Simulation summary

1. Y3MgFe [C2/m]: r2SCAN resistivity–mean free path product along the worst axis 44.3 ×10⁻¹⁶ Ω m²
2. Co1 Zn1 Zr3 [C2/m, monoclinic]: r2SCAN resistivity–mean free path product along the worst axis 27.3 ×10⁻¹⁶ Ω m²
3. Ag2 Sc3 [I4/mmm, tetragonal]: r2SCAN resistivity–mean free path product along the worst axis 84.3 ×10⁻¹⁶ Ω m²
4. In1 S2 Ta1 [P-6m2, hexagonal]: r2SCAN resistivity–mean free path product along the worst axis 38.0 ×10⁻¹⁶ Ω m²
5. Al2 C2 Hf3 Nb1 [P3m1, trigonal]: r2SCAN resistivity–mean free path product along the worst axis 32.5 ×10⁻¹⁶ Ω m²
6. LuCoSn [Pnma]: r2SCAN resistivity–mean free path product along the worst axis 39.6 ×10⁻¹⁶ Ω m²
7. Ba2 Ge4 Rh1 Zn3 [P-4m2, tetragonal]: r2SCAN resistivity–mean free path product along the worst axis 39.2 ×10⁻¹⁶ Ω m²
8. Al4 Au1 Fe3 [P4/mmm, tetragonal]: r2SCAN resistivity–mean free path product along the worst axis 23.5 ×10⁻¹⁶ Ω m², current spin polarization 38 %
9. Mg2MnPd3 [C2/m]: r2SCAN resistivity–mean free path product along the worst axis 22.3 ×10⁻¹⁶ Ω m²
10. Fe1 S12 Ti6 [C2/m, monoclinic]: r2SCAN resistivity–mean free path product along the worst axis 103 ×10⁻¹⁶ Ω m², current spin polarization -15 %
11. Mo2 Pd5 Pt5 [C2/m, monoclinic]: r2SCAN resistivity–mean free path product along the worst axis 19.4 ×10⁻¹⁶ Ω m²
12. Nb14 Sn1 Ti1 [P4/mmm, tetragonal]: r2SCAN resistivity–mean free path product along the worst axis 8.27 ×10⁻¹⁶ Ω m²
13. B3 Fe8 Si2 [Pmmn, orthorhombic]: r2SCAN resistivity–mean free path product along the worst axis 28.8 ×10⁻¹⁶ Ω m², current spin polarization 35 %
14. La4 O1 P2 Sb1 [Cmcm, orthorhombic]: r²SCAN+rVV10 resistivity–mean free path product along the worst axis 183 ×10⁻¹⁶ Ω m²
15. Ag2 Pd5 Y1 [I4/mmm, tetragonal]: r2SCAN resistivity–mean free path product along the worst axis 21.6 ×10⁻¹⁶ Ω m²
16. Ti4AgGaC2 [P63/mmc]: r2SCAN resistivity–mean free path product along the worst axis 58.3 ×10⁻¹⁶ Ω m², current spin polarization 5 %